DFT results

DFT (PBEsol) run on indium at the Σ5 (310)[001] symmetric tilt grain boundary in bcc molybdenum, solute concentration at the boundary of 1 atom/0.78 nm² (remark: only its sign in r2SCAN was checked against measurements) finished: change in Griffith work of interfacial separation per solute atom (Rice-Wang, negative if embrittling), solute at the energetically preferred site on either fracture surface = -2.17 eV
DFT (PBEsol) run on aluminum impurity at the asymmetric Σ9 CSL boundary on (111)/(-1-15), tilted about [1-10], in fcc Cu, solute concentration at the boundary of 1 atom/1.00 nm² (remark: only its sign in r2SCAN was checked against measurements) finished: change in Griffith work of interfacial separation per solute atom (Rice-Wang, negative if embrittling), solute at the energetically preferred site on either fracture surface = 0.01 eV
RPBE run on hcp Ru (11-24)[1-100] symmetric tilt grain boundary containing Ta, solute concentration at the boundary of 1 atom/0.65 nm² (remark: only its sign in r2SCAN was checked against measurements) finished: change in Griffith work of interfacial separation per solute atom (Rice-Wang, negative if embrittling), solute at the energetically preferred site on either fracture surface = -0.02 eV